{"compound": "CaCuIn2", "space_group": "Cmcm", "system": "(130) surface", "method": "r2SCAN", "surface formation energy [J m⁻²]": 0.78}
{"compound": "TcU2", "space_group": "Cmmm", "method": "r2SCAN", "bulk modulus K [GPa]": 149}
{"compound": "ordered Mg0.5Zn0.5Te0.5Se0.5", "space_group": "R3m", "method": "G0W0 with spin-orbit coupling", "computed energy band gap [eV]": 2.83}
{"compound": "Rh2FeSe4", "space_group": "C2/m", "method": "Boltzmann equation in r2SCAN", "remark": "without scattering by spins", "ratio of maximum to minimum directional lattice thermal conductivity at 300 K from the Boltzmann transport equation with the r2SCAN functional": 2.91, "r2SCAN BTE phonon thermal conductivity κph in the direction of poorest heat conduction at 300 K [W/(m·K)]": 1.39, "orientation-averaged phonon thermal conductivity at 300 K from r²SCAN Boltzmann transport calculations [W/(m·K)]": 2.96}